Crystal & Functional & net spin moment [μB per atom] \\
\hline
L21 GaTiFe2 & DFT (r2SCAN) & 0.92 \\